Calculated properties

the gas-phase protolysis SnCl4 + CH3SH → Sn(CH3S)Cl3 + HCl
functional: ωB97M-V//ωB97X-D3(BJ)
reaction enthalpy at 298 K: 11.8 kJ/mol
Gibbs energy of reaction at 100 °C and 1 bar: 13.0 kJ/mol
Gibbs energy of reaction at 200 °C and 1 bar: 13.8 kJ/mol
Gibbs energy of reaction at 300 °C and 1 bar: 14.4 kJ/mol
Gibbs energy of reaction at 400 °C and 1 bar: 15.1 kJ/mol

4H-SiC [P63mc], vanadium (V, which isn't a vacancy) on Si's site next to a vacancy of C, 4H polytype, charge +2, spin 1/2, on the hexagonal site of C and the quasi-cubic site of Si, about Cs symmetry
functional: PBEsol on HSE06 geometries
net spin on all the C atoms: 0.04 electrons
net spin on all the Si atoms: 0.12 electrons
net spin on all the V atoms: 0.84 electrons